Simulation summary

Formula, Symmetry, Theory, Optical permittivity ε_opt, Phonon contribution to the static permittivity, Index of refraction, Birefringence, Normal-incidence reflectivity from ε_∞, α_e [Å³ per formula unit]
K1 O12 P1 S2 Sb2, "P-1, No. 2", r²SCAN, 3.02, 11.3, 1.74, 0.128, 0.072, 24.7